DFT results

Crystal  System  Method  Remark  Result
monoclinic HfO2(-111) hydroxylated to 2.3 OH/nm² at terminal sites and 2.3 OH/nm² at bridging sites  reaction O-H* + MoO2Cl2 → O-MoO2Cl* + HCl at a full inhibitor layer of butanethiol (bound by BuSH + OH* → C4H9S* + H2O; 3.8 per nm²), less one molecule per cell,, slab cell with a surface area of 1.31 nm²  HSE06-D3(BJ)//r2SCAN+rVV10  not checked against measurements; from a constrained structure, not a true saddle  transition-state energy (relative to the separated reactants) -0.89 eV; activation barrier (from the adsorbed state) 1.31 eV; shift of the transition-state energy by the inhibitor (inhibited less uninhibited surface, each at its best site) 1.10 eV
a-SiO2 with a surface OH coverage of 4.1 per nm²  reaction O-[C3H9Si]* + Mn(iPr-amd)2 → O-Mn(iPr-amd)* + [C3H9Si]iPr-amd (Mn(iPr-amd)2 = bis(N,N'-diisopropylacetamidinato)manganese) at a full inhibitor layer of (dimethylamino)trimethylsilane (bound by SiMe3(NMe2) + H* → SiC3H9* + C2H7N; 2.8 per nm²), 1.45 nm² periodic slab, gas held at 10 Pa  transition-state theory on rev-vdW-DF2//r2SCAN+rVV10  not checked against measurements; a higher saddle may lie on the way; an unconfirmed saddle; one patch of a glass that a learned potential made; the slab has a lower form; with estimated vibrations  log10 of the rate constant of the reaction from the adsorbed state in s⁻¹ (250 °C) -26.1